We ran r²SCAN+D3(BJ) on orthorhombic Ca4H2F2BrCl3 [Fmm2, orthorhombic] and found that its formation enthalpy is -2.65 eV per atom.
When a (100)-oriented surface of orthorhombic SrGeOSe2 [P212121, orthorhombic] (d_slab = 4.6 Å) is calculated with HISS, the valence band maximum below the vacuum level is 6.50 eV.
When monoclinic BiSb3Se4Te2 [Cm, monoclinic] is calculated with rev-vdW-DF2, the calculated energy band gap is 0.25 eV.
We ran rVV10 on a two-dimensional (2D) nanosheet of monoclinic ReOF2 [C2/m, monoclinic] (thickness of 2 layers) (remark: doubtful) and found that its vacuum work function is 7.19 eV.